Calculated properties

Compound; Method; Remark; Result
β-Ga1.25Al0.75O3/β-Ga2O3 on β-Al0.5In0.25Ga1.25O3(001); a dielectric-dependent hybrid + SOC; -; "electron barrier from the first layer into the second -0.619 eV; computed first layer's gap 5.611 eV; computed second layer's gap 4.972 eV"
MgS0.875Te0.125/Hg0.5625Mg0.4375S on GaAs(001); HSE06 + SOC; -; "electron barrier from the first layer into the second -1.619 eV; hole barrier from the first layer into the second -0.025 eV; computed first layer's gap 3.401 eV; computed second layer's gap 1.757 eV"
LaScO3/LaInO3 on LaScO3(001); a dielectric-dependent hybrid + SOC; this method failed a lab check: barrier for electrons; electron barrier from the first layer into the second -1.093 eV
Cd0.9375Hg0.0625S/InP on GaP0.375Sb0.625(110); HSE06 + SOC; this method failed a lab check: barrier for electrons; electron barrier from the first layer into the second 0.285 eV
AlAs/Ga0.3125Al0.6875As on GaAs(001); HSE06 + SOC; -; "electron barrier from the first layer into the second 0.172 eV; hole barrier from the first layer into the second -0.189 eV; computed first layer's gap 1.971 eV; computed second layer's gap 1.954 eV"
Cd0.125Mg0.875S/ZnS0.0625Se0.9375 on GaAs(001); HSE06 + SOC; -; "electron barrier from the first layer into the second -0.316 eV; hole barrier from the first layer into the second -1.394 eV; computed first layer's gap 4.050 eV; computed second layer's gap 2.340 eV"
In0.0625Al0.5625Ga0.375N/Al0.875Ga0.125N on GaN(0001); HSE06 + SOC; -; "electron barrier from the first layer into the second 0.660 eV; computed first layer's gap 3.946 eV; computed second layer's gap 4.799 eV"
In0.0625Al0.9375As0.4375Sb0.5625/In0.1875Ga0.8125As0.75Sb0.25 on InP(001); HSE06 + SOC; -; "electron barrier from the first layer into the second -0.711 eV; hole barrier from the first layer into the second -0.201 eV; computed first layer's gap 1.467 eV; computed second layer's gap 0.555 eV"
GaSb0.1875As0.8125/In0.375Ga0.625As0.3125P0.6875 on GaAs(001); HSE06 + SOC; -; "electron barrier from the first layer into the second 0.058 eV; hole barrier from the first layer into the second 0.564 eV; computed first layer's gap 0.989 eV; computed second layer's gap 1.611 eV"
YScO3/KNb0.25Ta0.75O3 on SrTiO3(001); a dielectric-dependent hybrid + SOC; this method failed a lab check: barrier for electrons; electron barrier from the first layer into the second -3.299 eV
Al0.875Ga0.125As/In0.1875Al0.5625Ga0.25As on Al0.875Ga0.125As(001); HSE06 + SOC; -; "electron barrier from the first layer into the second 0.108 eV; hole barrier from the first layer into the second -0.234 eV; computed first layer's gap 1.985 eV; computed second layer's gap 1.859 eV"
InAs/In0.4375Ga0.5625As0.3125Sb0.6875 on InAs(001); HSE06 + SOC; -; "electron barrier from the first layer into the second 0.506 eV; hole barrier from the first layer into the second -0.536 eV; computed first layer's gap 0.300 eV; computed second layer's gap 0.270 eV"